Calculated properties

With DFT (PBEsol), we obtain for intermetallic Sr₄IrAu (P4/mmm, No. 123) a calculated band gap of 0.0 eV.

With DFT (PBEsol), we obtain for intermetallic Ti₂VPt (P4/mmm, No. 123) a lowest zone-centre optic mode frequency (negative when imaginary) of 144.9 cm^-1, an ab-plane electron-phonon resistivity at 300 K of 16.79 μΩ·cm, a phonon-limited resistivity along the c axis at 300 K of 27.27 μΩ·cm, a λ of 0.434 and an electron mean free path at 300 K of 4.760 nm.

With HSE06 hybrid DFT, we obtain for the strontium iridium rhodium sulfide SrIrRhS₆ (P312, No. 149) a DOS near EF (about ±0.2 eV) of 0.331 states/eV per atom.

With WC, we obtain for the sodium gold cobalt oxide Na₂AuCoO₄ (Cm, No. 8) (+1.5% (100) biaxial strain, out-of-plane dimension fixed) a net magnetization of 0.0 μB per atom.